We ran PBEsol on MnP-type PdGe(111) [Pnma, no. 62] and found that its surface energy σ is 1.2 J m-2. When La5Pb2As(120) [Pbam, no. 55] is calculated with r²SCAN+rVV10, the surface energy σ is 1.0 J m-2. We ran r2SCAN on AcCu2Zn9(100) [I41/amd, no. 141] and found that its surface energy σ is 1.3 J m-2. We ran r2SCAN on B1 RbF(100) and found that its surface energy σ is 0.2 J m-2. When PbIn2S4(100) [Pnma, no. 62] is calculated with r2SCAN, the surface energy σ is 0.4 J m-2. When ScHf5N4(11-2) [C2/m, no. 12] is calculated with LDA, the surface energy σ is 1.9 J m-2. When Sm2GeB2O8(110) [Pbcn, no. 60] is calculated with r2SCAN, the surface energy σ is 1.2 J m-2. When A15 Mo3Ga(310) [Pm-3n, no. 223] is calculated with r2SCAN, the surface energy σ is 2.9 J m-2. When Hf2Ag(332) [I4/mcm, no. 140] is calculated with r²SCAN+rVV10, the surface energy σ is 1.8 J m-2. When Ti3Mn2Rh(11-20) [P-3m1, no. 164] is calculated with r2SCAN, the surface energy σ is 2.1 J m-2. When CaAu4Sn12(110) [Im-3, no. 204] is calculated with r2SCAN, the surface energy σ is 0.6 J m-2. We ran r²SCAN+rVV10 on the (151) surface of Au3Pb2 [Fdd2] and found that its surface energy σ is 0.8 J m-2.